DFT results

* Cu2NiSiO5 (C2/m), gap: HSE06, wavelength: 589, thickness: 500: r2SCAN+U with independent particles and HSE06's gap difference in optical absorption threshold between polarizations 0.10 eV, linear absorption coefficient at a wavelength of 589 nm 0.00 per μm, maximum theoretical power conversion efficiency (PCE) of a solar absorber layer 500 nm thick 0.8 %, ion-clamped dielectric constant within the independent-particle approximation (IPA) 3.62, Abbe's number 18.8
* MgCa4O5 (I4), gap: HSE06, wavelength: 589, thickness: 500: r2SCAN with independent particles and HSE06's gap difference in optical absorption threshold between polarizations 0.02 eV, linear absorption coefficient at a wavelength of 589 nm 0.00 per μm, maximum theoretical power conversion efficiency (PCE) of a solar absorber layer 500 nm thick 0.0 %, ion-clamped dielectric constant within the independent-particle approximation (IPA) 3.27, Abbe's number 45.0
* Cu2MgSnS4 (I-42m), gap: HSE06, wavelength: 589, thickness: 500: r2SCAN with independent particles and HSE06's gap difference in optical absorption threshold between polarizations 0.17 eV, linear absorption coefficient at a wavelength of 589 nm 5.44 per μm, maximum theoretical power conversion efficiency (PCE) of a solar absorber layer 500 nm thick 29.2 %, ion-clamped dielectric constant within the independent-particle approximation (IPA) 6.41
* BaSiP2 (C2/c), gap: HSE06, wavelength: 589, thickness: 500: r2SCAN with independent particles and HSE06's gap difference in optical absorption threshold between polarizations 0.19 eV, linear absorption coefficient at a wavelength of 589 nm 0.67 per μm, maximum theoretical power conversion efficiency (PCE) of a solar absorber layer 500 nm thick 15.2 %, ion-clamped dielectric constant within the independent-particle approximation (IPA) 8.10
* Ga3CuP2Se2 (P-4m2), gap: HSE06, wavelength: 589, thickness: 500: r2SCAN with independent particles and HSE06's gap difference in optical absorption threshold between polarizations 0.31 eV, linear absorption coefficient at a wavelength of 589 nm 3.34 per μm, maximum theoretical power conversion efficiency (PCE) of a solar absorber layer 500 nm thick 27.0 %, ion-clamped dielectric constant within the independent-particle approximation (IPA) 8.33
* Cd3TeS2 (Fdd2), gap: HSE06, wavelength: 589, thickness: 500: r2SCAN+rVV10 with independent particles and HSE06's gap difference in optical absorption threshold between polarizations 0.13 eV, linear absorption coefficient at a wavelength of 589 nm 4.17 per μm, maximum theoretical power conversion efficiency (PCE) of a solar absorber layer 500 nm thick 26.1 %, ion-clamped dielectric constant within the independent-particle approximation (IPA) 6.06
* GaIn3P4 (P-43m), gap: HSE06, wavelength: 589, thickness: 500: r2SCAN with independent particles and HSE06's gap difference in optical absorption threshold between polarizations 0.00 eV, linear absorption coefficient at a wavelength of 589 nm 4.12 per μm, maximum theoretical power conversion efficiency (PCE) of a solar absorber layer 500 nm thick 28.5 %, ion-clamped dielectric constant within the independent-particle approximation (IPA) 9.15
* TiZr7Fe8Ca12Si4O48 (P-1), gap: own, wavelength: 589, thickness: 500: r2SCAN+U with independent particles and r2SCAN+U's gap difference in optical absorption threshold between polarizations 0.15 eV, linear absorption coefficient at a wavelength of 589 nm 0.00 per μm, maximum theoretical power conversion efficiency (PCE) of a solar absorber layer 500 nm thick 2.6 %, ion-clamped dielectric constant within the independent-particle approximation (IPA) 4.07, Abbe's number 16.6
* Ag2BaGeS4 (I-42m), gap: HSE06, wavelength: 589, thickness: 500: r2SCAN with independent particles and HSE06's gap difference in optical absorption threshold between polarizations 0.24 eV, linear absorption coefficient at a wavelength of 589 nm 0.00 per μm, maximum theoretical power conversion efficiency (PCE) of a solar absorber layer 500 nm thick 3.2 %, ion-clamped dielectric constant within the independent-particle approximation (IPA) 5.73
* BaZn2O3 (Immm), gap: HSE06, wavelength: 589, thickness: 500: r2SCAN with independent particles and HSE06's gap difference in optical absorption threshold between polarizations 0.38 eV, linear absorption coefficient at a wavelength of 589 nm 0.00 per μm, maximum theoretical power conversion efficiency (PCE) of a solar absorber layer 500 nm thick 0.2 %, ion-clamped dielectric constant within the independent-particle approximation (IPA) 4.00, Abbe's number 30.3
* K2Se2O7 (C2/c), gap: G0W0, wavelength: 589, thickness: 500: r2SCAN+rVV10 with independent particles and G0W0's gap difference in optical absorption threshold between polarizations 0.16 eV, linear absorption coefficient at a wavelength of 589 nm 0.00 per μm, maximum theoretical power conversion efficiency (PCE) of a solar absorber layer 500 nm thick 0.0 %, ion-clamped dielectric constant within the independent-particle approximation (IPA) 2.56, Abbe's number 70.6
* ScInB2O6 (R-3), gap: HSE06, wavelength: 589, thickness: 500: r2SCAN with independent particles and HSE06's gap difference in optical absorption threshold between polarizations 0.01 eV, linear absorption coefficient at a wavelength of 589 nm 0.00 per μm, maximum theoretical power conversion efficiency (PCE) of a solar absorber layer 500 nm thick 0.0 %, ion-clamped dielectric constant within the independent-particle approximation (IPA) 3.31, Abbe's number 50.8
* SnMg15B144N16 (R3m), gap: HSE06, wavelength: 589, thickness: 500: r2SCAN with independent particles and HSE06's gap difference in optical absorption threshold between polarizations 0.42 eV, linear absorption coefficient at a wavelength of 589 nm 1.05 per μm, maximum theoretical power conversion efficiency (PCE) of a solar absorber layer 500 nm thick 15.1 %, ion-clamped dielectric constant within the independent-particle approximation (IPA) 7.26
* BaCuSeF (P4/nmm), gap: HSE06, wavelength: 589, thickness: 500: r2SCAN with independent particles and HSE06's gap difference in optical absorption threshold between polarizations 0.56 eV, linear absorption coefficient at a wavelength of 589 nm 0.00 per μm, maximum theoretical power conversion efficiency (PCE) of a solar absorber layer 500 nm thick 7.0 %, ion-clamped dielectric constant within the independent-particle approximation (IPA) 5.30
* Zn16Mg7GeS24 (Pm), gap: own, wavelength: 589, thickness: 500: r2SCAN with independent particles and r2SCANh's gap difference in optical absorption threshold between polarizations 0.06 eV, linear absorption coefficient at a wavelength of 589 nm 0.00 per μm, maximum theoretical power conversion efficiency (PCE) of a solar absorber layer 500 nm thick 3.4 %, ion-clamped dielectric constant within the independent-particle approximation (IPA) 4.99, Abbe's number 14.9
* Sr2FeWO6 (P21/c), gap: HSE06, wavelength: 589, thickness: 500: r2SCAN+U with independent particles and HSE06's gap difference in optical absorption threshold between polarizations 0.27 eV, linear absorption coefficient at a wavelength of 589 nm 0.62 per μm, maximum theoretical power conversion efficiency (PCE) of a solar absorber layer 500 nm thick 16.7 %, ion-clamped dielectric constant within the independent-particle approximation (IPA) 4.86
* thallium tetracyanoborate (I41/a), gap: G0W0, wavelength: 589, thickness: 500: r2SCAN+rVV10 with independent particles and G0W0's gap difference in optical absorption threshold between polarizations 0.09 eV, linear absorption coefficient at a wavelength of 589 nm 0.00 per μm, maximum theoretical power conversion efficiency (PCE) of a solar absorber layer 500 nm thick 0.0 %, ion-clamped dielectric constant within the independent-particle approximation (IPA) 2.71, Abbe's number 55.5
* Cu2SiS3 (Cmc21), gap: HSE06, wavelength: 589, thickness: 500: r2SCAN with independent particles and HSE06's gap difference in optical absorption threshold between polarizations 0.34 eV, linear absorption coefficient at a wavelength of 589 nm 0.00 per μm, maximum theoretical power conversion efficiency (PCE) of a solar absorber layer 500 nm thick 4.8 %, ion-clamped dielectric constant within the independent-particle approximation (IPA) 7.00
* Ti3Sc4O12 (P-1), gap: HSE06, wavelength: 589, thickness: 500: r2SCAN with independent particles and HSE06's gap difference in optical absorption threshold between polarizations 0.06 eV, linear absorption coefficient at a wavelength of 589 nm 0.00 per μm, maximum theoretical power conversion efficiency (PCE) of a solar absorber layer 500 nm thick 0.0 %, ion-clamped dielectric constant within the independent-particle approximation (IPA) 4.80, Abbe's number 27.1
* BiMg2VO6 (Cmcm), gap: HSE06, wavelength: 589, thickness: 500: r2SCAN with independent particles and HSE06's gap difference in optical absorption threshold between polarizations 0.37 eV, linear absorption coefficient at a wavelength of 589 nm 0.00 per μm, maximum theoretical power conversion efficiency (PCE) of a solar absorber layer 500 nm thick 0.0 %, ion-clamped dielectric constant within the independent-particle approximation (IPA) 3.98, Abbe's number 26.2
* BaHI (P4/nmm), gap: HSE06, wavelength: 589, thickness: 500: r2SCAN with independent particles and HSE06's gap difference in optical absorption threshold between polarizations 0.25 eV, linear absorption coefficient at a wavelength of 589 nm 0.00 per μm, maximum theoretical power conversion efficiency (PCE) of a solar absorber layer 500 nm thick 0.0 %, ion-clamped dielectric constant within the independent-particle approximation (IPA) 4.12, Abbe's number 21.4